Calculated properties

## H2O2Zn, isolated sheet
DFT (r2SCAN) results
height between the outermost atoms: 3.986 Å
lattice constant a: 3.177 Å
mean distance from the Zn site to its 6 nearest neighbours: 2.104 Å

## cadmium(II) selenide, isolated sheet
DFT-PBE results
height between the outermost atoms: 0.297 Å
lattice constant a: 4.424 Å
mean distance from the Cd site to its 3 nearest neighbours: 2.571 Å

## FeH2O2, isolated sheet, +0.5% biaxial strain in its plane
DFT (r2SCAN) results
height between the outermost atoms: 3.954 Å
shortest distance from Fe to its first shell of neighbours: 2.131 Å
longest distance from Fe to its first shell of neighbours: 2.131 Å

## copper difluoride, isolated sheet, on the lattice of AgF2
DFT-PBEsol results
remark: doubtful
height between the outermost atoms: 1.630 Å

## gallium monosulfide, isolated sheet, -0.75% uniaxial strain in its plane, at right angles to a shortest lattice vector
DFT-PBEsol results
height between the outermost atoms: 4.623 Å
longest distance from Ga to its first shell of neighbours: 2.434 Å
transverse strain in the plane: 0.215 %